At the PBEsol level, Y₂TiMnGa₂B in Cm shows a formation energy referenced to the C2/m phases of Y₂Mn₂Ga₂B and Y₂Ti₂Ga₂B of -12.87 meV/atom, a Poisson's ratio from the Hill-averaged bulk and shear moduli of 0.312, a longitudinal sound velocity vl (polycrystalline) of 5.130 km/s, a polycrystalline transverse sound velocity of 2.682 km/s and a θD^el of 342.1 K.